Computed values

compound & symmetry & theory & theoretical band gap [eV] \\
\hline
KGaTe2 & I-42d & hybrid DFT (HSE06) & 2.18 \\